DFT results

CuPt-ordered InGaAs2 (R3m) was studied in r2SCAN+rVV10 shifted to the HSE06 gap, where its theoretical onset above band gap equals 0.07 eV, its onset of direct absorption at 10 per μm equals 2.22 eV, its direct absorption at 589 nm equals 7.9 per μm and its efficiency of an ideal solar cell 0.5 μm thick by direct absorption equals 13.6 %.